ZrHf$_2$C$_2$N (space group P$\bar{3}$m1), (10$\bar{1}$0)-oriented surface, 8.4 Å thin film by TASK => work function 4.26 eV